Computed values

CaLa2PbO6 in R-3 by GGA-PBEsol => hole mass (harmonic mean over directions) 1.261 m_e, shear modulus (Hill average) 46.06 GPa, Young's modulus (Hill average) 117.2 GPa, elastic constant C11 192.5 GPa, elastic constant C12 87.45 GPa
NaC9H7O7 in P-1, -0.5% uniaxial strain parallel to [001] by r²SCAN+D3(BJ) (remark: doubtful) => hole mass (harmonic mean over directions) 2.460 m_e
Ba2Cu2Cd2Te5 in C2/m by PBEsol+D3(BJ) (remark: doubtful: it relaxed to a cell whose proportions differ from the given one's by over 8%) => hole mass (harmonic mean over directions) 0.236 m_e
C6H4BCl3N2Se in C2/m, at 3 GPa by HSE06+D3(BJ) (remark: doubtful) => hole mass (harmonic mean over directions) 1.754 m_e
CdPb5S2Se4 in P1, with the lattice vectors of CdHg5S2Se4 by r²SCAN => hole mass (harmonic mean over directions) 0.685 m_e
GeAs4STe6 in P-3m1 by LDA => hole mass (harmonic mean over directions) 0.272 m_e
LaYAl2O6 in Imm2, at a pressure of 12 GPa by r²SCAN (remark: doubtful) => hole mass (harmonic mean over directions) 1.048 m_e
CH4P2O in P-421m, at a pressure of 3 GPa by PBEsol+D3(BJ) => hole mass (harmonic mean over directions) 1.097 m_e
β-quartz silica by r²SCAN (remark: doubtful) => hole mass (harmonic mean over directions) 2.772 m_e
Na5NpO6 in C2/m, (100) biaxial strain, ε = +2.25% by HSE (remark: doubtful) => hole mass (harmonic mean over directions) 3.303 m_e
Sr2BiTaO6 in C2/m, on the lattice of Ba2BiTaO6 by GGA-PBEsol => hole mass (harmonic mean over directions) 0.522 m_e
K2HfBr5I in I4mm by r²SCAN+rVV10 (remark: doubtful) => hole mass (harmonic mean over directions) 0.874 m_e
PbZnSeTe in Cc by r²SCAN (remark: doubtful: this method may have relaxed the cell to another structure than the given one) => hole mass (harmonic mean over directions) 0.491 m_e
LuSb2O4Cl in P4/mmm by r²SCAN => hole mass (harmonic mean over directions) 0.809 m_e, shear modulus (Hill average) 48.65 GPa, Young's modulus (Hill average) 123.2 GPa, elastic constant C11 203.9 GPa, elastic constant C12 114.2 GPa
C9H10P2 in P21 by SCAN+rVV10 => hole mass (harmonic mean over directions) 5.703 m_e
cubic CaSiO3 perovskite in Pm-3m, -4.5% uniaxial strain along [001], other dimensions held by GGA-PBEsol => hole mass (harmonic mean over directions) 0.856 m_e, energy relative to the unstrained cell 25.72 meV/atom, uniaxial stress, positive in tension -21.52 GPa